Computed values

Calculations on MgTe in R-3m (temperature: 900, bands: hse06, carriers: electrons, doping: 19) with r2SCAN's bands fitted to HSE06's (with spin-orbit coupling) yield a band gap of the bands used, in HSE06 with spin-orbit coupling of 1.59 eV.

With DFT (r2SCAN), we obtain for Sn3PbAg3Cu3Si6P12 in R3m a formation energy of -0.14 eV per atom.

Calculations on Zn5CdSe3S3 in P1 with HSE06, with r2SCAN's spin-orbit correction yield a calculated band gap in the photodiode of 2.45 eV.

With hybrid DFT (HSE06), we obtain for ScSbSe2S in I4/m (carriers: electrons) an electron mass in HSE06, in the lightest direction of 0.25 mₑ, an electron mass in HSE06, in the heaviest direction of 8.49 mₑ, an assured density-of-states mass of the electrons in HSE06 of 1.50 mₑ, a complexity factor of the electrons in HSE06 of 3.1, an assured complexity factor of the electrons in HSE06 of 3.1 and a least vertical distance from the electrons' band to the next, near its edge, in HSE06 of 0.04 eV.

Calculations on a (210)-oriented surface of BeCo2Si in Fm-3m with DFT (r2SCAN) yield a work function of 4.64 eV.

With r2SCAN+rVV10, we obtain for a (311)-oriented surface of TaMgBa2O6 in Fm-3m a surface energy of 1.18 J/m².

Calculations on Ba5B4O10F2 in C2/c with DD-r2SCANH with spin-orbit coupling yield an excess of the least direct gap over the band gap by DD-r2SCANH of 0.02 eV.

Calculations on ScCuZnP2 in P3m1 with hybrid DFT (HSE06) yield a net magnetic moment of 0.00 μB per atom.

With r2SCAN+rVV10, we obtain for a (112)-oriented surface of BiLiSe2 in I4_1/amd a surface energy of 0.45 J/m².

Calculations on HfTeO4 in Pca2_1 with r2SCAN+D4 yield a net magnetic moment of 0.00 μB per atom.

Calculations on Na2PdC2 in P-3m1 with DFT (r2SCAN) yield a formation energy of -0.03 eV per atom.

With r2SCAN, from the Fermi surface, we obtain for Al2AuLi in Fm-3m a mean plasma frequency of 4.75 eV.

With DFT (r2SCAN), we obtain for a (111)-oriented surface of Rh2ZnO4 spinel an ionization potential of 4.19 eV.

Calculations on ScAl3 in R-3m with DFT (r2SCAN) yield a resistivity at 300 K of a square wire 8 nm wide in r2SCAN, with any correction for spin-orbit coupling of 35.6 μΩ cm, a Drude lifetime of the electrons at 300 K in r2SCAN, with any correction for spin-orbit coupling of 17.8 fs, a phonon-limited resistivity at 77 K by Ziman's formula in r2SCAN, with any correction for spin-orbit coupling of 1.44 μΩ cm, a plasma energy in r2SCAN, with any correction for spin-orbit coupling of 4.00 eV, a rise of the phonon-limited resistivity with temperature at 300 K in r2SCAN, with any correction for spin-orbit coupling of 0.406 % per K and a ratio of the highest to the lowest resistivity by direction in r2SCAN, with any correction for spin-orbit coupling of 1.14.

Calculations on Cd3HgGeTe6 in Cc with hybrid DFT (HSE06) yield a formation energy of -0.35 eV per atom.

With a learned potential, on a structure that the potential relaxed and DFT didn't, we obtain for LiRb3F4 in R-3c a volume by a learned potential, on a structure that it relaxed and DFT didn't of 18.98 Å³ per atom, a formation energy by a learned potential, on a structure that it relaxed and DFT didn't of -2.936 eV per atom and an energy above rivals by a learned potential, on a structure that it relaxed and DFT didn't of 29 meV per atom.